According to OFR2, Ni<sub>3</sub>Pt<sub>6</sub>WMo<sub>2</sub> [Cmmm, orthorhombic] (remark: doubtful: it includes the strain energy of another functional's geometry) has a formation energy of -0.22 eV per atom.
According to r²SCAN+D3(BJ), Ga<sub>4</sub>In<sub>2</sub>Te<sub>3</sub>SSe<sub>2</sub> [Cm, monoclinic] has a formation energy of -0.51 eV per atom.
At the PBEsol+D3(BJ) level, AgBC<sub>4</sub>P<sub>2</sub>N<sub>2</sub> [Cmm2, orthorhombic] (remark: doubtful: it includes the strain energy of another functional's geometry) shows a formation energy of 0.80 eV per atom.
At the DFT-r2SCAN level, Mg5Rh6Bi [Cmmm] shows a formation energy of -0.49 eV per atom.
According to MACE-MPA-0 (machine-learned potential), Fe2Co4SiGe3 [Pmm2] has a formation energy of -0.21 eV per atom.
At the DFT-HSE06 level, CdFrI<sub>3</sub> [C2/m, monoclinic] shows a formation energy of -1.20 eV per atom.
According to SCAN+rVV10, RbCsH<sub>2</sub>Br<sub>4</sub> [I422, tetragonal] has a formation energy of -1.30 eV per atom.
According to DFT-HSE06, Bi<sub>2</sub>ScCa [R-3m, rhombohedral] (remark: doubtful: it includes the strain energy of another functional's geometry) has a formation energy of -0.79 eV per atom.
According to TPSS, SnTiPb<sub>2</sub>O<sub>6</sub> [I4mm, tetragonal] has a formation energy of -1.95 eV per atom.
According to PET-OMat-S (machine-learned potential), PtNiTa<sub>5</sub>Ti [Pmm2, orthorhombic] has a formation energy of -0.28 eV per atom.
According to DFT-PBEsol, TaBaSe<sub>3</sub> [P6<sub>3</sub>/mmc, hexagonal] has a formation energy of -1.31 eV per atom.
According to DFT-HSE06, strontium thioaluminate [I422, tetragonal] has a formation energy of -1.59 eV per atom.